r²SCAN predicts that SrCr2As2 (space group I4/mmm, tetragonal) has a formation energy per atom of -0.70 eV atom⁻¹.
r²SCAN gives antifluorite Mg2Ge a slope of the VB edge energy vs. temperature at T = 300 K in a fixed cell of 0.04 meV/K, a shift of the valence band top due to zero-point vibrations in a fixed cell of 12 meV and a fixed-lattice ΔE_VBM(300 K) of 20 meV.
r2SCAN+rVV10 gives Na4SnSe4 (space group P-42_1c, tetragonal) (at 300 K) an ω at 50% κph accumulation (100 nm grains) of 34 1/cm and an ω at 90% κph accumulation (100 nm grains) of 95 1/cm.
r²SCAN predicts that B13N2 (space group C2/m, monoclinic) has a vib. free energy (50 K) of 135 meV/atom, a vib. free energy (100 K) of 135 meV/atom, a vib. free energy (200 K) of 134 meV/atom, a vib. free energy (298 K) of 130 meV/atom, a vib. free energy (600 K) of 95 meV/atom and a vib. free energy (1000 K) of 4 meV/atom.